| formula | symmetry | functional | remark | energy of the lowest plasmon for the best-conducting or the mean polarisation [eV] |
|---|---|---|---|---|
| CsAuBr₃ | Pm3̄m, No. 221 | r2SCAN, for the best-conducting or the mean polarisation | - | 1.73 |
| Ge₂TeSe₂ | P4/nmm, No. 129 | r2SCAN, for the best-conducting or the mean polarisation | above a zero of ε1 at 0.99 eV that is too damped to count | 6.86 |